Calculated properties

- reaction Rh(acac)(CO)2* → Rh(acac)(CO)* + CO* on Rh(111) precovered with 10.2 Si per nm², 1.57 nm² cell, acac: acetylacetonate: rev-vdW-DF2 (remark: this method missed its lab check on clean surfaces' barriers) E<sub>TS</sub> − E<sub>IS</sub>, with the adsorbed reactant as initial state 0.82 eV, transition-state level on the energy profile, with the gas-phase reactant as zero -2.16 eV
- Li<sub>2</sub>Si (space group R-3m), structure optimized with r2SCAN: PBEsol ρλ along the a axis at constant λ 17.6 ×10⁻¹⁶ Ω m², ρλ along the c axis at constant λ 59.7 ×10⁻¹⁶ Ω m², ρλ product (constant mean free path, from the direction-averaged conductivity) 23.0 ×10⁻¹⁶ Ω m²
- ZrO<sub>2</sub> (polar orthorhombic, No. 29) doped with Lu and Nb on 6.25% and 6.25% of the cation sites respectively, unstressed, disorder represented by a single Zr<sub>28</sub>Lu<sub>2</sub>Nb<sub>2</sub>O<sub>64</sub> quasirandom cell: HSE06 mean strain-clamped static permittivity, electronic plus ionic 25.6, ε<sub>aa</sub>(0) at fixed strain, a being the long axis 21.5, κ along b (static, fixed strain) 27.9, static dielectric constant parallel to the polarization axis c at constant strain 27.5
- amorphous Si4O5N2, one Ar atom: PBE0-D3(BJ) on r²SCAN+rVV10 geometries (remark: not checked against measurements; a learned potential made the glass) incorporation energy at the lowest-energy site (relative to the isolated gas species, negative if bound, median of 5 supercells) -0.04 eV
- ZnInGaO4 (space group R3m), Sc on Ga's site, ordered model, neutral, averaged over directions: r²SCAN + T-matrix and Boltzmann transport (remark: this method missed its lab check; the real, disordered material conducts heat much less well) lattice contribution to the thermal conductivity at 300 K with 1 × 10¹⁷ defects per cm³ 24.8 W/(m K), phononic thermal conductivity at 300 K with 1 × 10¹⁸ defects per cubic centimeter 24.8 W/(m K), lattice thermal conductivity κ<sub>l</sub> (300 K, 1e19 defects/cm³) 24.7 W/(m K), phononic thermal conductivity at 300 K with 1 × 10²⁰ defects per cubic centimeter 24.2 W/(m K), lattice thermal conductivity κ<sub>L</sub> (300 K, 1e21 defects/cm³) 20.9 W/(m K)
- TiN(111), with a full layer of O in the places of the next N, and H on one O in three, surface O atom (bonded to 3 Ti; 0.1 Å below the adsorbate-free surface's top heavy atom) beside reacted NH2 (turned into NH3 (with H from the slab, with no bond to the surface)), coverage 1.08 per nm²: r²SCAN+rVV10 (remark: an idealized termination; other products may be lower) min. O-Ti bond distance 1.96 angstrom, distance from O to its farthest bonded Ti neighbor 1.97 angstrom
- the reaction SiClI* → SiI* + Cl* on Si-terminated CoSi2(111): rev-vdW-DF2 TS Cl···Si distance (bond cleavage) 2.68 angstrom, magnitude of the TS imaginary frequency with the slab atoms held fixed 111 cm-1, net adsorbate charge at the transition state from Bader analysis -0.39 e, zero-point energy correction to the forward activation energy -0.02 eV
- hydrogen interstitial (H_i) in amorphous Ga<sub>2</sub>O<sub>3</sub>, q = -1, H–Ga = 1.57 Å, nearest O at 2.47 Å from H: r2SCAN (remark: a learned potential made the glass; this method's wavenumbers just missed their lab check) top harmonic frequency among the H vibrations 1850 cm-1, Bader charge of H -0.43 e
- gaseous NbF4(NCO), name: tetrafluoro(isocyanato)niobium: B2GP-PLYP-D3(BJ)//ωB97X-D3(BJ) (remark: not checked against measurements) vertical ionization potential 12.38 eV, ionization energy (adiabatic) 10.89 eV, vertical electron affinity EA_v 1.56 eV, adiabatic EA 2.32 eV, vertical detachment energy (VDE) of the anion 2.91 eV
- gas-phase dissociative electron attachment e⁻ + ZrCp2Cl → ZrCpCl⁻ + Cp: PBE0-D3(BJ)//ωB97X-D3(BJ) (remark: not checked against measurements; a ground state's spin is unsure) thermochemical threshold E<sub>th</sub>(0 K) 3.56 eV
- NbP (space group I4<sub>1</sub>md), freestanding 0.67 nm (100) film, 4-atomic-layer-thick film: r2SCAN density of states at the Fermi level 0.601 states/(eV atom)
- copper (111) substrate carrying an adsorbed layer of atomic chlorine, slab cell with a surface area of 0.9 nm²: RPBE//rev-vdW-DF2 (remark: at best metastable in rev-vdW-DF2; lies above a mixture of thinner and denser layers in rev-vdW-DF2) mean energy of formation per adsorbate from Cl<sub>2</sub>(g) at 11.1 per nm² -0.64 eV
- a-Si<sub>3</sub>N<sub>4</sub> with an areal density of 4.3 per nm² for NH<sub>2</sub> and 4.3 per nm² for NH, reaction Ru(chd)(CO)3 → Ru(chd)(CO)2* + CO (Ru(chd)(CO)3 = tricarbonyl(1,3-cyclohexadiene)ruthenium) at a full inhibitor layer of butanal (bound by butanal → C4H8O*; 0.9 per nm²), in-plane cell area 1.16 nm²: rev-vdW-DF2//r²SCAN+rVV10 (remark: not checked against measurements; its edge-sharing tetrahedra may be unusually reactive; one patch of a glass that a learned potential made; the slab has a lower form) adsorbed-product state energy with respect to the isolated reactants 0.31 eV, reaction energy from the separated reactants to the separated products 0.50 eV
- bilayer ZrSe<sub>2</sub> in antiparallel alignment as it slides from the AbC AcB to the AbC BaC configuration, 1 GPa pressure applied perpendicular to the layers, first letter is the lowest site, anion sites in capitals: LDA (remark: the same calculation in r2SCAN+rVV10 missed its lab check; rough, as the gap is nearly or fully closed) width of a shear domain wall in the Frenkel–Kontorova model 3.69 nm
- Al<sub>3</sub>Nb (space group I4/mmm), (213) slab, outer planes as cut: Nb/Al/Al/Al at depths of 0.0/0.4/0.7/1.1 Å, axes: 3.8 × 3.8 × 8.6 Å: rev-vdW-DF2 (remark: not checked against measurements) work function Φ 4.02 eV
- gaseous RuBr4, name: ruthenium tetrabromide: B2GP-PLYP-D3(BJ)//ωB97X-D3(BJ) (remark: not checked against measurements; spin-contaminated) vertical electron affinity EA_v 2.66 eV